First-principles data

Formula & System & Theory & Remark & Zn 2p3/2 BE (vs. E_vac of the adsorbate-free surface, one-point calibration to experiment) [eV] \\
\hline
hydroxylated wurtzite ZnO(0001), with 5.6 bridging OH per nm² & surface Zn atom (bonded to 3 O, and to Cl of the adsorbate; 1.4 Å below the adsorbate-free surface's top heavy atom; Zn-O 1.95 to 1.97 Å, Zn-adsorbate Cl 2.44 Å) beside intact adsorbed HfCl4, coverage 0.92 per nm² & r2SCAN ΔSCF on r2SCAN+rVV10 geometries & its lab check passed, but had no case like this; the slab has an unscreened polarization field; the slab's own field lowers the top's lines by roughly 0.2 eV against the substrate's; its calibration, in a metal, may not carry over; a bond of the surface opens & 1024.85 \\